Simulation summary

r²SCAN predicts that YV$_6$Sn$_2$Ge$_4$ (space group P6/mmm) has a L* (CIELAB colour) of 73, a color coordinate a* of 1, a yellowness (b*) of 1 and a chroma in the CIE L*a*b* colour space of 2. r²SCAN predicts that Sc3Co2Ni (space group P4/mmm) has a L* (CIELAB colour) of 71, a color coordinate a* of 2, a yellowness (b*) of -4 and a chroma in the CIE L*a*b* colour space of 4. r²SCAN predicts that Y3Ni2Ag (space group P4/mmm) has a L* (CIELAB colour) of 71, a color coordinate a* of 2, a yellowness (b*) of 3 and a chroma in the CIE L*a*b* colour space of 4. r²SCAN gives Nb5C2 (space group C2/c) a L* (CIELAB colour) of 78, a color coordinate a* of 0.00, a yellowness (b*) of 2 and a chroma in the CIE L*a*b* colour space of 2. r²SCAN gives LaAg$_{10}$Al$_2$ (space group Fmmm) a L* (CIELAB colour) of 87, a color coordinate a* of 1, a yellowness (b*) of 5 and a chroma in the CIE L*a*b* colour space of 5. r²SCAN gives SmCoSi (space group P4/nmm) a L* (CIELAB colour) of 74, a color coordinate a* of -4, a yellowness (b*) of 9 and a chroma in the CIE L*a*b* colour space of 10. r²SCAN gives SrY$_2$Si$_6$ (space group P6/mmm) a L* (CIELAB colour) of 86, a color coordinate a* of 0.00, a yellowness (b*) of 6 and a chroma in the CIE L*a*b* colour space of 6. r²SCAN predicts that V$_8$C$_3$N$_2$ (space group C2/m) has a L* (CIELAB colour) of 80, a color coordinate a* of -2, a yellowness (b*) of 3 and a chroma in the CIE L*a*b* colour space of 4. r²SCAN predicts that SrCaZn2Ga2 (space group P-3m1) has a L* (CIELAB colour) of 83, a color coordinate a* of -5, a yellowness (b*) of 14 and a chroma in the CIE L*a*b* colour space of 15. r2SCAN+rVV10 gives Cu2(SeH)Se (space group C2/m) a L* (CIELAB colour) of 44, a color coordinate a* of -4, a yellowness (b*) of -11 and a chroma in the CIE L*a*b* colour space of 11. r²SCAN predicts that Sr2Ca3Rh2 (space group C2/m) has a L* (CIELAB colour) of 76, a color coordinate a* of 3, a yellowness (b*) of 0.00 and a chroma in the CIE L*a*b* colour space of 3. r²SCAN gives La$_2$Pt (space group Pnma) a L* (CIELAB colour) of 81, a color coordinate a* of -2, a yellowness (b*) of 11 and a chroma in the CIE L*a*b* colour space of 12.